Within PBEsol + Boltzmann transport, CsCl-type OsAl(110) with one adsorbed H atom per cell (102 Å² surface cell) (remark: the same calculation in r2SCAN missed its lab check on pure metals; the bare face reconstructs in this cell) is found to have a 1 - p (0 for a specular surface) of 0.647, a thickness-normalized surface resistivity contribution, Δρ·t per surface, thick film, current-direction average of 7.02 μΩ cm nm, a Δρ·d per surface, thick-film limit, I ∥ [001] of 2.98 μΩ cm nm, a Δρ·d per surface, thick-film limit, I ∥ [1-10] of 11.09 μΩ cm nm, a σd (diffuse scattering, per defect) of 7.0 Å² and an increase in ρt over the clean surface, normalized to 1 defect per nm² of 0.76 μΩ cm nm.
C54 TiSi2(001) with one adsorbed Ta atom per cell (157 Å² surface cell, with a the shortest axis and c the longest) was studied in r2SCAN + Boltzmann transport (remark: this method missed its lab check on pure metals; the bare face reconstructs in this cell; includes a change of the whole surface's reconstruction), where its 1 - p (0 for a specular surface) equals 0.779, its thickness-normalized surface resistivity contribution, Δρ·t per surface, thick film, current-direction average equals 12.79 μΩ cm nm, its Δρ·d per surface, thick-film limit, I ∥ [100] equals 14.17 μΩ cm nm, its Δρ·d per surface, thick-film limit, I ∥ [010] equals 11.40 μΩ cm nm, its σd (diffuse scattering, per defect) equals 81.1 Å² and its increase in ρt over the clean surface, normalized to 1 defect per nm² equals 13.33 μΩ cm nm.
fcc Ir(100) under a thin melt-quenched TaN layer (layer of 44 atoms per nm², mean of 2 samples, 118 Å² surface cell) was studied in PBEsol + Boltzmann transport (remark: the same calculation in r2SCAN missed its lab check; a learned potential made the layer), where its 1 - p (0 for a specular surface) equals 0.750 and its surface-scattering contribution to the resistivity–thickness product per surface, thick-film limit equals 5.50 μΩ cm nm.
Within LAK + Boltzmann transport, Mo-terminated A15 Mo3Al(100) with a flat, clean surface (1×1 lateral periodicity) (remark: the same calculation in r2SCAN missed its lab check on pure metals) is found to have a 1 - p (0 for a specular surface) of 0.040, a thickness-normalized surface resistivity contribution, Δρ·t per surface, thick film, current-direction average of 1.38 μΩ cm nm, a size-effect resistivity increase × thickness for one surface (thick film, J ∥ lower-ρ axis of an orthogonal in-plane pair) of 1.26 μΩ cm nm, a per-surface coefficient of the 1/d term in the resistivity of a thick film of thickness d, along the more resistive of two perpendicular in-plane axes of 1.50 μΩ cm nm, an unrelaxed 1 − p, with p the Fuchs specularity parameter (0 for specular reflection) of 0.049 and a Δρ·d per surface, thick-film limit, p = 0 of 34.14 μΩ cm nm.
step-free, uncovered PdSi(010) surface (MnP prototype) (simulation cell covering 137 Å² of surface) was studied in PBEsol + Boltzmann transport (remark: the same calculation in r2SCAN missed its lab check on pure metals), where its 1 - p (0 for a specular surface) equals 0.438, its thickness-normalized surface resistivity contribution, Δρ·t per surface, thick film, current-direction average equals 10.24 μΩ cm nm, its Δρ·d per surface, thick-film limit, I ∥ [100] equals 7.58 μΩ cm nm, its Δρ·d per surface, thick-film limit, I ∥ [001] equals 12.92 μΩ cm nm, its unrelaxed 1 − p, with p the Fuchs specularity parameter (0 for specular reflection) equals 0.426 and its Δρ·d per surface, thick-film limit, p = 0 equals 23.39 μΩ cm nm.
the (110) surface of body-centered cubic tungsten with 7.9 fluorine atoms per square nanometer randomly deposited and then annealed (averaged over 2 configurations, surface cell area 114 Å²) was studied in r2SCAN + Boltzmann transport (remark: this method missed its lab check), where its 1 - p (0 for a specular surface) equals 0.496, its thickness-normalized surface resistivity contribution, Δρ·t per surface, thick film, current-direction average equals 7.22 μΩ cm nm, its Δρ·d per surface, thick-film limit, I ∥ [001] equals 8.26 μΩ cm nm and its Δρ·d per surface, thick-film limit, I ∥ [1-10] equals 6.18 μΩ cm nm.
Within PBEsol + Boltzmann transport, thin melt-quenched TiN film on fcc Ir(111) (layer coverage 45 nm⁻², mean over 2 configurations, surface supercell area 102 Å²) (remark: the same calculation in r2SCAN missed its lab check; a learned potential made the layer; so thin a layer can crystallize, which makes the result depend on the cell) is found to have a 1 - p (0 for a specular surface) of 0.704 and a surface-scattering contribution to the resistivity–thickness product per surface, thick-film limit of 4.14 μΩ cm nm.
bcc Mo(211) with one adsorbed Mo atom per cell (simulation cell covering 146 Å² of surface) was studied in LAK + Boltzmann transport (remark: the same calculation in r2SCAN missed its lab check), where its 1 - p (0 for a specular surface) equals 0.609, its thickness-normalized surface resistivity contribution, Δρ·t per surface, thick film, current-direction average equals 7.23 μΩ cm nm, its Δρ·d per surface, thick-film limit, I ∥ [1-1-1] equals 6.58 μΩ cm nm, its Δρ·d per surface, thick-film limit, I ∥ [01-1] equals 7.88 μΩ cm nm, its σd (diffuse scattering, per defect) equals 35.8 Å² and its increase in ρt over the clean surface, normalized to 1 defect per nm² equals 4.25 μΩ cm nm.